crystal, case, theory, remark, result
HF-induced splitting of SiF₃-N(CH₃)SiH₃ (SiCN model cluster) at its Si–N bond with H₃O⁺ as co-reactant under aqueous conditions, associative route in 1 M pre-associated etchant with 3 extra explicit solvent waters, ωB97M-V/C-PCM//B3LYP-D4, "this method missed its lab check; rough, as its top isn't a saddle; ωB97M-V's Si-N barriers are far below those from measured etch rates", largest free energy barrier at 25 °C measured from the reactants or any preceding on- or off-pathway minimum 62.8 kJ/mol; lg(k/s⁻¹) per bond from Eyring theory at 25 °C and c(preassociated etchant) = 1 mol/L 1.8
the aqueous cleavage of the Si-O bond of Si(CH2CH2CF3)(OH)2-OSiH3 (a cluster model of a low-k film or a silane's monolayer) by water, "3 further explicit waters, in pure water, an alternative to the lowest path found, associative path", LC-ωPBE-D3(BJ)/SMD//B3LYP-D4, this method missed its lab check, "ΔG‡(25 °C, largest rise from reactants or any earlier minimum) 104.5 kJ/mol"
HCl-assisted H₂O₂ oxidation of the Si-Si bond of the Si model cluster SiF₃-SiH₃ in aqueous solution, "stepwise oxidation mechanism, with 3 additional explicit waters, etchant as a preformed complex at 1 M", ωB97M-V/SMD//B3LYP-D4, this method missed its lab check, "ΔG‡(25 °C, largest rise from reactants or any earlier minimum) 64.1 kJ/mol; lg(k/s⁻¹) per bond from Eyring theory at 25 °C and c(preassociated etchant) = 1 mol/L 1.6"
H₃O⁺-mediated hydrolysis of the Si–O bond of the SiO_xN_y model cluster Si(OH)₃-OSi(NH₂)₃ in water, "3 added explicit waters, c(etchant) = 1 mol/L, along the associative path", r2SCAN-D4/SMD//B3LYP-D4, this method missed its lab check, "ΔG‡(25 °C, largest rise from reactants or any earlier minimum) 96.7 kJ/mol; log10 of the reaction rate per bond in 1/s from the Eyring equation at 25 °C with 1 M etchant -4.1"
acid hydrolysis of the W–O bond in the WO₃ cluster model WO₂(OH)-OWO₂OH by aqueous H₃O⁺, "1 extra explicit H2O, etchant concentration 1 mol/L, hydrolytic mechanism", r2SCAN-D4/SMD//B3LYP-D4, "this method missed its lab check; rough, as its top isn't a saddle; the metal has fewer neighbors than in many solids, so may react far more easily than its film; the metal may hold too few waters; with so few waters the barrier may be far off; ωB97M-V's barriers on metals are below measured ones; forms with a further bridge, which can be much lower, were left out", "ΔG‡(25 °C, largest rise from reactants or any earlier minimum) 46.3 kJ/mol; log10 of the reaction rate per bond in 1/s from the Eyring equation at 25 °C with 1 M etchant 4.7"
F⁻-mediated splitting of WO₂(OH)-OWO₂OH (WO₃ model cluster) at its W–O bond under aqueous conditions, "no added explicit water, 1 mol L⁻¹ etchant, pathway initiated by coordination of the incoming group at the metal", LC-ωPBE-D3(BJ)/SMD//B3LYP-D4, "this method missed its lab check; the metal has fewer neighbors than in many solids, so may react far more easily than its film; the metal may hold too few waters; with so few waters the barrier may be far off; ωB97M-V's barriers on metals are below measured ones; forms with a further bridge, which can be much lower, were left out", "ΔG‡(25 °C, largest rise from reactants or any earlier minimum) 31.5 kJ/mol; log10 of the reaction rate per bond in 1/s from the Eyring equation at 25 °C with 1 M etchant 7.3"
"aqueous cleavage of the Sn-O bond of Sn(OH)3-OZn(OH)(H2O)2 (a cluster model of an oxide of In, Ga, Zn or Sn, such as IGZO or ITO) by oxalic acid", "explicit solvation by 3 further H2O, 1 mol dm⁻³ etchant, mechanism in which the metal first coordinates the new ligand", ωB97M-V/SMD//B3LYP-D4, "this method missed its lab check; the metal has fewer neighbors than in many solids, so may react far more easily than its film; the metal may hold too few waters; ωB97M-V's barriers on metals are below measured ones; forms with a further bridge, which can be much lower, were left out", "ΔG‡(25 °C, largest rise from reactants or any earlier minimum) 82.4 kJ/mol; log10 of the reaction rate per bond in 1/s from the Eyring equation at 25 °C with 1 M etchant -1.6"
"reaction in which water, assisted by HF, cleaves the B–F bond of [BF₃-F]⁻ in aqueous solution", "direct mechanism with no adduct intermediate, 3 additional explicit waters, etchant concentration 1 mol/L", ωB97M-V/SMD//B3LYP-D4, this method missed its lab check, "ΔG‡(25 °C, largest rise from reactants or any earlier minimum) 139.0 kJ/mol; log10 of the reaction rate per bond in 1/s from the Eyring equation at 25 °C with 1 M etchant -11.6; log10 k_Eyring (second order, per bond, k in L mol⁻¹ s⁻¹, dilute limit, 25 °C) -11.6"
the aqueous cleavage of the Sc-N bond of ScCl2(H2O)-NHSc(OH)2(H2O) (a cluster model of ScN) by HF2⁻, "3 further explicit waters, etchant at 1 mol/L, a path on which the metal first binds the new group", PBE0-D3(BJ)/SMD//B3LYP-D4, "this method missed its lab check; rough, as its top isn't a saddle; the metal has fewer neighbors than in many solids, so may react far more easily than its film; the metal may hold too few waters; ωB97M-V's barriers on metals are below measured ones; forms with a further bridge, which can be much lower, were left out", "ΔG‡(25 °C, largest rise from reactants or any earlier minimum) 50.3 kJ/mol; log10 of the reaction rate per bond in 1/s from the Eyring equation at 25 °C with 1 M etchant 4.0"
"breaking of the Sc-O bond in a cluster model of Sc₂O₃, ScF₂(H₂O)-OSc(OH)₂(H₂O), by aqueous H₂O₂ along a pathway that preserves the latter's O-O bond", "explicit solvation by 3 further H2O, 1 mol dm⁻³ etchant, mechanism in which the metal first coordinates the new ligand", r2SCAN-D4/SMD//B3LYP-D4, "this method missed its lab check; the metal has fewer neighbors than in many solids, so may react far more easily than its film; the metal may hold too few waters; ωB97M-V's barriers on metals are below measured ones; forms with a further bridge, which can be much lower, were left out", "ΔG‡(25 °C, largest rise from reactants or any earlier minimum) 37.4 kJ/mol; log10 of the reaction rate per bond in 1/s from the Eyring equation at 25 °C with 1 M etchant 6.2"
silicon–hydrogen bond cleavage by the NH₂O⁻ ion in water for silicon modeled as a Si(SiH₃)F₂-H cluster, "3 extra explicit H2O, [etchant] = 1 M, associative alternative to the lowest pathway found", LC-ωPBE-D3(BJ)/SMD//B3LYP-D4, "this method missed its lab check; rough, as a constrained structure stands in for a saddle", "ΔG‡(25 °C, largest rise from reactants or any earlier minimum) 58.0 kJ/mol"
the aqueous oxidation of the Ge-Si bond of GeH(SiH3)(OH)-SiH3 (a cluster model of SiGe) by H2SO5, "3 further explicit waters, etchant at 1 mol/L, its parts already together, an alternative to the lowest path found, multistep oxidation", ωB97M-V/SMD//B3LYP-D4, this method missed its lab check; ωB97M-V's barriers for Ge and SiGe are far above those from measured etch rates, "ΔG‡(25 °C, largest rise from reactants or any earlier minimum) 83.2 kJ/mol"
Ge–Ge bond oxidation in GeH₂(GeH₃)-GeH₃ (a germanium cluster model) by H₂O₂ in aqueous solution, "1 further explicit water, etchant at 1 mol/L, one-step oxidation", PBE0-D3(BJ)/SMD//B3LYP-D4, this method missed its lab check; another saddle is lower in this method; ωB97M-V's barriers for Ge and SiGe are far above those from measured etch rates, "ΔG‡(25 °C, largest rise from reactants or any earlier minimum) 176.0 kJ/mol; log10 of the reaction rate per bond in 1/s from the Eyring equation at 25 °C with 1 M etchant -18.0"
cleavage by aqueous H₃PO₄ of the Ti–N bond in a TiF₃-NH₂ cluster modeling the oxidized surface of titanium nitride, "explicit solvation by 3 further H2O, 1 mol dm⁻³ etchant, mechanism in which the metal first coordinates the new ligand", LC-ωPBE-D3(BJ)/SMD//B3LYP-D4, "this method missed its lab check; the metal has fewer neighbors than in many solids, so may react far more easily than its film; the metal may hold too few waters; ωB97M-V's barriers on metals are below measured ones", "ΔG‡(25 °C, largest rise from reactants or any earlier minimum) 50.6 kJ/mol; log10 of the reaction rate per bond in 1/s from the Eyring equation at 25 °C with 1 M etchant 3.9"
the aqueous cleavage of the Si-O bond of Si(CH3)2-O in the ring Si(CH3)2O(SiH2O)2 (a cluster model of a low-k organosilicate) by H3PO4, "3 further explicit waters, etchant at 1 mol/L, an alternative to the lowest path found, associative path", LC-ωPBE-D3(BJ)/SMD//B3LYP-D4, this method missed its lab check, "ΔG‡(25 °C, largest rise from reactants or any earlier minimum) 101.5 kJ/mol"
aqueous cleavage of the Si-Sb bond of SiF3-SbH2 (a cluster model of antimony-doped silicon) by water, "associative route in pure H₂O, 3 explicit waters in addition to the reactants", PBE0-D3(BJ)/SMD//B3LYP-D4, this method missed its lab check, "ΔG‡(25 °C, largest rise from reactants or any earlier minimum) 62.2 kJ/mol; log10(k_Eyring/s⁻¹) per bond at 25 °C in pure water 1.9"